Simulation summary

crystal & space group & system & theory & remark & work function Φ [eV] & observed \\
\hline
NbRuNiAl & F-43m & (110) surface, 4.3 Å film & BLYP & - & 3.59 & - \\
tetragonal Ag3Hf & P4/nmm & (100) facet, 4.8 Å film & r2SCAN & - & 3.90 & - \\
monoclinic S4SnW & C2/m & 2D slab, 2 layers & r2SCAN+rVV10 & - & 6.08 & - \\
monoclinic Hf2NiSi2 & C2/m & (010) facet, 7.7 Å film & r2SCAN+rVV10 & - & 4.40 & - \\
monoclinic Mo2ReS5Te & Cm & 2D slab, 1 layer & HSE06+D3(BJ) & doubtful & 4.87 & - \\
hexagonal elemental iron (Fe) & P6/mmm & (10-10) facet, 7.8 Å film & SCAN+rVV10 & doubtful & 4.34 & Fe (Im-3m): work function 4.67 eV \\
monoclinic FeOSe & P2_1/c & (010) facet, 5.2 Å film & PBEsol & - & 5.36 & - \\
tetragonal AlSiTa4 & I422 & (100) facet, 12.4 Å film & PBEsol & - & 3.93 & - \\
orthorhombic CSiZr2 & Pmn2_1 & (100) facet, 6.4 Å film & r2SCAN & - & 3.15 & - \\
monoclinic Ga2In3Te5 & C2/m & (100) facet, 10.9 Å film & LDA & - & 4.49 & - \\
orthorhombic Co6Fe5Si & Immm & (001) facet, 11.8 Å film & r2SCAN & - & 4.97 & - \\
tetragonal CoCu2O2S2Sr2 & I4/mmm & (100) facet, 5.7 Å film & r2SCAN & - & 3.78 & - \\
MgNi4Ga3 & R-3m & (10-10) surface, 5.9 Å film & PBEsol & - & 4.21 & - \\
monoclinic GaPd2Pt3 & C2/m & (010) facet, 8.4 Å film & HISS & - & 5.11 & - \\
MgScCu2 & - & (10-10) film, about 11 Å thick (on the ordered crystal's own axes), with Au for the outermost Cu & SCAN+rVV10 & - & 4.18 & - \\
hexagonal Co2NiPd & P-6m2 & (11-20) facet, 6.4 Å film & r2SCAN & - & 4.45 & - \\